formula	space group	functional	formation energy [eV/atom]
CdNi2La2	Cmmm, no. 65	r2SCAN+rVV10	-0.3
Ti3AlN	Pm-3m	r²SCAN	-1.0
Zn16Si7CO32	Cm, no. 8	r2SCANh	-2.2
AlTcSi	I4mm, no. 107	r²SCAN	-0.7
InPd2Sr2	C2/c, no. 15	r²SCAN	-0.7
chalcopyrite SnBeAs2	-	r²SCAN	-0.3
double perovskite ReInSr2O6	-	r²SCAN	-2.4
Au4Cu15Ge	P4/mmm, no. 123	r²SCAN	0.0
Mo4Nb	C2/m, no. 12	r²SCAN	-0.1
Ca27CrO53	I4mm, no. 107	r²SCAN	-2.1
InBaF5	P212121, no. 19	r²SCAN	-3.4
Ta11LiSi24	C2, no. 5	r²SCAN	-0.4
Cr7HoCa8F40	P-1, no. 2	r2SCAN+U	-3.6
TiSc4N5	R-3m, no. 166	r2SCAN+rVV10	-2.2
PtCu7P8N16	I-4, no. 82	B3LYP	-0.1
ScZrPb	P4/nmm	r²SCAN	-0.5